Simulation summary

r2SCAN+rVV10 gives C2/m Lu2Si2O7(110) on Fd-3m Si(111) a shortest nearest-neighbor distance across the interface of 1.79 Å.
r2SCAN+rVV10 gives the hexagonal Hf(10-11)/monoclinic Cu6Sn5(001) interface, fit 3 a work of separation per unit area of 3.18 J m-2, a shortest nearest-neighbor distance across the interface of 2.60 Å and a contact potential difference V_CPD of -0.239 eV.
r2SCAN+rVV10 gives the trigonal HfS2(0001)/tetragonal HgCdTe2(100) [zincblende (110)] interface a work of separation per unit area of 0.199 J m-2, a shortest nearest-neighbor distance across the interface of 3.54 Å and an interface dipole of 0.178 eV.
r2SCAN+rVV10 with HSE06 band edges predicts that R-3m NaHoS2(10-14) on Pa-3 PtP2(100) (remark: 4f levels left out) has a valence band offset (film relative to the substrate) of -1.83 eV and a conduction band offset (film relative to the substrate) of -0.482 eV.
r2SCAN+rVV10 with HSE06 band edges predicts that the 1L-PtTe2/Ti3C2Cl2 interface (remark: this method failed a lab check: a barrier's change between two contacts, against spectra) has an n-type Schottky barrier height of 0.706 eV and a p-type Schottky barrier height of -0.0552 eV.
DFT (r2SCAN) predicts that a film of Ca5Ge3 on Ge(001) has an interfacial energy of 0.130 J m-2.
r2SCAN+rVV10 with HSE06 band edges predicts that P63/mmc Re(10-10) on P3121 BiPO4(0001) (remark: this method failed a lab check: a barrier's change between two metals on one substrate) has an n-type Schottky barrier height of 1.95 eV and a p-type Schottky barrier height of 3.14 eV.
r2SCAN+rVV10 with HSE06 band edges predicts that cubic Fe4N(100)/tetragonal NdSF(001) (remark: this method failed a lab check: a barrier's change between two metals on one substrate; 4f levels left out) has an n-type Schottky barrier height of -0.0828 eV and a p-type Schottky barrier height of 2.14 eV.
r2SCAN+rVV10 with HSE06 band edges predicts that the 1L-GeSe/Cu(111) interface (remark: this method failed a lab check: a barrier's change between two contacts, against spectra) has an n-type Schottky barrier height of 0.920 eV and a p-type Schottky barrier height of 0.950 eV.
DFT (r2SCAN) gives Ca4 O1 S3 (Pmn2_1) a ΔEf of -2.45 eV/atom.
r2SCAN with hybrid band edges gives amorphous Al0.9Ti0.1O1.55 on GaN (remark: a learned potential made the glass) a valence band offset (semiconductor relative to the insulator) of 1.33 eV.
r2SCAN+rVV10 predicts that the cubic ScNi2(100)/trigonal GaPO4(10-12) interface, fit 3 has a shortest nearest-neighbor distance across the interface of 2.05 Å and an interface dipole of -2.35 eV.